orthorhombic HfPtGe in Pnma, no. 62 | DFT (r2SCAN) | relative energy E_rel (reference: F-43m structure): 108.2 meV atom⁻¹
baddeleyite-type hafnium oxide | BEEF-vdW | enthalpy of formation: -3.59 eV per atom [lab value: formation enthalpy -1140 kJ/mol, or -3.93 eV/atom (monoclinic, 298 K)]
tetragonal YZrAs in I4/mmm, no. 139 | DFT (r2SCAN) | electronic density of states near the Fermi level (within about 0.4 eV): 0.804 states/eV per atom
Mg2SeS3 in Pm | hybrid DFT (HSE06) | calculated energy gap: 1.67 eV
orthorhombic Rh2InSn3 in Fmm2, no. 42 | hybrid DFT (HSE06) | volume per atom: 19.5 Å3/atom
rhombohedral Bi2SeS in R3m, no. 160 | GAM | volume per atom: 29.2 Å3/atom
orthorhombic NbRuAl in Cmcm, no. 63, constrained to the ZrRuAl lattice | DFT-PBEsol | intrinsic resistivity at 300 K: 69.4 μΩ·cm
Y2SnN2 in I4/mmm | DFT (r2SCAN) | electronic density of states near the Fermi level (within about 0.2 eV): 0.143 states/eV per atom | direction-averaged ω_p: 4.228 eV | bare in-plane plasma frequency ω_p,ab: 5.073 eV | in-plane ρλ product: 17.99 10⁻¹⁶ Ω m² | ρ_0λ along c: 222.7 10⁻¹⁶ Ω m²